DD-PBE0 on HSE06 geometries gives F on O's site next to N on O's site in α-Al2O3 (space group R-3c) (charge -1, spin 1/2, about C1 symmetry, nucleus: Al with 5 O at 1.87 to 2.11 Å, with the most spin) (remark: this charge is never the stable one) a ²⁷Al CQ of -9.58 MHz and a ∫(ρ↑ − ρ↓) dV over the atom's Voronoi cell of 0.435 electrons.
r2SCAN on HSE06 geometries gives silver incorporated on the aluminum sublattice (Ag_Al) in w-aluminum nitride (charge 0, spin 1, about C1 symmetry, nucleus: Al with 4 N at 1.87 to 1.89 Å, 1.87 Å from the atom with the most spin, the higher in axial coupling's size of 2 such) a ²⁷Al CQ of -2.68 MHz and a ∫(ρ↑ − ρ↓) dV over the atom's Voronoi cell of 0.001 electrons.